DFT results

Formula & Functional & Shortest Sn–C bond distance between the central atom and a ligand [Å] & Longest center-to-ligand Sn-C distance [Å] & q_IAO of the central Sn [e] & q(Sn) of the central atom from Bader analysis [e] \\
\hline
gaseous Sn(MeCp)2 & PBE0-D3(BJ) & 2.573 & 2.837 & 0.74 & 1.01 \\